First-principles data

Within vdW-DF3-opt1, Sn$_{3}$SSe$_{5}$ [P31m, no. 157] is found to have a directionally averaged hole effective mass (harmonic mean) of 0.648 mₑ.